rev-vdW-DF2 run on pristine (0001) facet of Re, ordered monolayer of the carboxylic acid C13H26O2 (R-COOH → RCOO* + ½ H2, R = dodecyl), 3.81 × 10¹⁴ molecules/cm², 1 per cell (remark: this kind of calculation missed its lab check) finished: monolayer thickness (top atom of the uncoated surface to top atom of the molecules, excluding H) = 12.8 Å